Calculated properties

Formula; System; Functional; Calculated Eg (direct) [eV]; experiment
rh-In2O3; -0.8% biaxial strain in the (0001) plane; GGA-PBEsol; 1.175; unstrained In2O3 (cubic, Ia-3): band gap = 2.8 eV (direct)